Calculated properties

According to rev-vdW-DF2, MoF6 on NH-precovered Mo(110) (5.3 NH/nm²) (lateral cell area: 1.12 nm²) (remark: the layer rearranges into a higher form than its reference, and a lower one may exist) has a net Bader charge on the adsorbate of -1.42 e, a work function change on adsorption of 1.60 eV and a highest harmonic wavenumber of the adsorbate of 641 cm-1.
At the rev-vdW-DF2 level, adsorbed CF3C(O)CC(O)CF2O on Cu(111) shows a net Bader charge on the adsorbate of -1.67 e, a work function change on adsorption (one adsorbate per 1.41 nm²) of 0.81 eV and a highest harmonic wavenumber of the adsorbate of 1454 cm-1.
According to rev-vdW-DF2, H2O* on O-precovered Ru(0001), 7.9 O nm⁻² (lateral cell area: 1.02 nm²) has a net Bader charge on the adsorbate of 0.10 e, a work function change on adsorption of -0.57 eV and a highest harmonic wavenumber of the adsorbate of 3613 cm-1.
At the rev-vdW-DF2 level, adsorbed cyclo-CH(O)CH2CH2CHCHCH2CH2CH on the (211) surface of iridium shows a net Bader charge on the adsorbate of -0.53 e, a work function change on adsorption (one adsorbate per 1.09 nm²) of -0.89 eV and a highest harmonic wavenumber of the adsorbate of 2987 cm-1.
According to rev-vdW-DF2, surface-bound SiCl2N(C(CH3)(NCH(CH3)2))(CH(CH3)2) on the Si-terminated (111) facet of CoSi2 has a net Bader charge on the adsorbate of -0.33 e, a work function change on adsorption (one adsorbate per 1.49 nm²) of -0.95 eV and a highest harmonic wavenumber of the adsorbate of 3122 cm-1.
At the rev-vdW-DF2 level, CHNH2 adsorbed on Si-terminated ZrSi2(021) (axes c < a < b) shows a net Bader charge on the adsorbate of -0.84 e, a work function change on adsorption (one adsorbate per 0.92 nm²) of -0.76 eV and a highest harmonic wavenumber of the adsorbate of 3446 cm-1.
According to r²SCAN+rVV10, EtOH adsorbed on hydroxylated wurtzite ZnO(0001), with 5.6 bridging OH per nm² (adsorbed as the whole molecule, 0.92 per square nanometre) (remark: the slab has an unscreened polarization field; at best metastable, as a reacted form is lower in r2SCAN+rVV10; a bond of the surface opens) has a net Bader charge on the adsorbate of -0.02 e and a vacuum level shift on adsorption of 0.85 eV.
At the rev-vdW-DF2 level, Al(CH3CH(CH2)CH3)Cl/Al3Ta(110) (Al termination) shows a net Bader charge on the adsorbate of -0.34 e, a work function change on adsorption (one adsorbate per 1.4 nm²) of -0.04 eV and a highest harmonic wavenumber of the adsorbate of 3000 cm-1.
At the r²SCAN+rVV10 level, MoCl5 adsorbate on a clean bixbyite Y2O3(111) slab (adsorbed as the whole molecule, 0.52 per square nanometre) (remark: at best metastable, as a reacted form is lower in r2SCAN+rVV10) shows a net Bader charge on the adsorbate of -0.64 e, a vacuum level shift on adsorption of 0.67 eV and a magnitude of the adsorbate's Hirshfeld spin moment of 1.03 μB.
According to rev-vdW-DF2, CH2CH adsorbed on Mo/N-terminated β-Mo2N(001) has a net Bader charge on the adsorbate of -0.91 e, a work function change on adsorption (one adsorbate per 1.08 nm²) of -0.06 eV and a highest harmonic wavenumber of the adsorbate of 2848 cm-1.
According to rev-vdW-DF2, Al/Ni-terminated NiAl(110) with adsorbed AlH3Cl has a net Bader charge on the adsorbate of -0.33 e, a work function change on adsorption (one adsorbate per 0.94 nm²) of 0.40 eV and a highest harmonic wavenumber of the adsorbate of 1680 cm-1.
According to r²SCAN+rVV10, (2,4-dimethylpentadienyl)(ethylcyclopentadienyl)ruthenium adsorbed on hydroxylated monoclinic ZrO2(-111), with 4.5 bridging OH per nm² (adsorbed as the whole molecule, 0.75 per square nanometre) has a net Bader charge on the adsorbate of 0.04 e and a vacuum level shift on adsorption of -0.72 eV.
At the rev-vdW-DF2 level, Ti(N(CH3)2) adsorbed on Si-terminated C54-TiSi2(111) shows a net Bader charge on the adsorbate of 0.94 e, a work function change on adsorption (one adsorbate per 1.36 nm²) of -0.54 eV and a highest harmonic wavenumber of the adsorbate of 3015 cm-1.
At the rev-vdW-DF2 level, Al/Co-terminated CoAl(110) with adsorbed BC shows a net Bader charge on the adsorbate of -1.60 e, a work function change on adsorption (one adsorbate per 0.91 nm²) of 0.13 eV and a highest harmonic wavenumber of the adsorbate of 1151 cm-1.
At the r²SCAN+rVV10 level, AlMe2Cl adsorbed on GaN(10-10), with one OH on each top Ga and one H on each top N (adsorbed as the whole molecule, 1.01 per square nanometre) shows a net Bader charge on the adsorbate of 0.03 e and a vacuum level shift on adsorption of 0.61 eV.
At the rev-vdW-DF2 level, WBr adsorbed on Si-terminated tetragonal WSi2(112) shows a net Bader charge on the adsorbate of -0.05 e, a work function change on adsorption (one adsorbate per 1.24 nm²) of 0.15 eV and a highest harmonic wavenumber of the adsorbate of 256 cm-1.